When intermetallic La2RhCuZn4 (space group Amm2) is calculated with r2SCAN meta-GGA, the formation energy per atom is -0.5 eV atom⁻¹.

We ran r2SCAN meta-GGA on intermetallic TaMnPt6 (space group P4/mmm) and found that its modulus of the Mn atomic spin moment with SO coupling is 4.23 Bohr magnetons, its modulus of the Pt atomic spin moment with SO coupling is 0.12 Bohr magnetons and its total spin moment (SOC included) is 4.97 μB per formula unit.

When Pt4AuZn10 (space group R-3m) is calculated with r2SCAN meta-GGA, the formation energy per atom is -0.4 eV atom⁻¹.

We ran r2SCAN meta-GGA on intermetallic Ni9Ga2Al (space group P4/mmm) and found that its number of electrons in occupied 3d states per Ni atom is 8.8, its nickel 3d band centre (filled states only, Fermi level at zero) is -2.01 eV, its number of electrons in occupied 4s states per Ga atom is 1.3, its gallium 4s band centre (filled states only, Fermi level at zero) is -7.42 eV, its number of electrons in occupied 4p states per Ga atom is 2.5 and its gallium 4p band centre (filled states only, Fermi level at zero) is -4.38 eV.